{"formula": "CaCdGe", "sg": "P-62m, No. 189", "xc": "PET-OMAD-S (machine-learned potential)", "volume [Å³ per atom]": 22}
{"formula": "LaNiLi", "sg": "P-62m, No. 189", "case": "ε = -3.6% along [0001], all other strain components zero", "xc": "PBEsol", "density of states within about 0.2 eV of the Fermi level [states/eV per atom]": 0.631}
{"formula": "NiBrI", "sg": "R3m, No. 160", "case": "+4.5% equibiaxial strain in (0001), other strain components zero", "xc": "rev-vdW-DF2", "net moment [μB per atom]": 0.0}
{"formula": "Mg2Mn3AlSe8", "sg": "R-3m, No. 166", "xc": "PBE", "net moment [μB per atom]": 0.9}